Computed values

Q: What does r2SCAN ΔSCF on r2SCAN+rVV10 geometries give for an In atom (in CH3In; bonded to C, and to 4 Cu of the surface) of reacted InMe3 (split into CH3In (on Cu) and 2 × CH3 (on Cu)) on bare Cu(100) (coverage 0.99 per nm²) (remark: not checked against measurements; other products may be lower)?
A: The core-level In 3d5/2 binding-energy shift (relative to In bonded to 3 C in gaseous InMe3, after adding the adsorbate-free surface's work function) is -1.77 eV, the initial-state part of the In 3d5/2 shift (relative to In bonded to 3 C in gaseous InMe3, after adding the adsorbate-free surface's work function) is 1.44 eV and the final-state (screening) part of the In 3d5/2 shift (relative to In bonded to 3 C in gaseous InMe3, after adding the adsorbate-free surface's work function) is -3.21 eV.

Q: What does r2SCAN ΔSCF on r2SCAN+rVV10 geometries give for an In atom (bonded to 3 C, and to O of the surface) of intact adsorbed InMe3 on OH-terminated anatase TiO2(001) (4.7 terminal OH nm⁻²) (surface coverage 0.78 nm⁻²) (remark: not checked against measurements; the real surface's full reconstruction is left out)?
A: The core-level In 3d5/2 binding-energy shift (relative to In bonded to 3 C in gaseous InMe3) is -1.40 eV, the initial-state part of the In 3d5/2 shift (relative to In bonded to 3 C in gaseous InMe3) is -0.22 eV and the final-state (screening) part of the In 3d5/2 shift (relative to In bonded to 3 C in gaseous InMe3) is -1.18 eV.